MnNbPt2 (P4/mmm, #123) by PET-OMat-S (machine-learned potential) → mean atomic volume 15.2 Å³ per atom